{"formula": "protolytic ligand substitution of WBr5(g) with CH3CH(CH3)OH(g) that produces W(CH3CH(CH3)O)Br4(g) and releases HBr(g)", "xc": "ωB97X-D3(BJ)", "W-O bond length in the first product (bond formed by the reaction) [angstrom]": 1.78, "MBO of the newly formed W–O bond in product 1": 1.35, "Hirshfeld charge q(W) in the first product [e]": 0.49, "length of the newly formed H–Br bond in the second product [angstrom]": 1.42, "H-Br Mayer BO (bond formed, product 2)": 0.99}